Simulation summary

Within GGA-PBE, a (110)-oriented surface of AlCoFe2 (space group P4/mmm) (film thickness 7.7 Å) is found to have a calculated energy gap of 0.00 eV. Within GGA-PBE, ordered Mg0.8Zn0.2S0.6Se0.4 (space group Cm) is found to have a calculated energy gap of 2.53 eV. Within r²SCAN, ZnSn3O4 (space group Pmm2) is found to have a calculated energy gap of 0.60 eV. A (10-10)-oriented surface of Sc2GaN3 (space group P-3m1) (film thickness 10.9 Å) was studied in GGA-PBE, where its calculated energy gap equals 1.08 eV.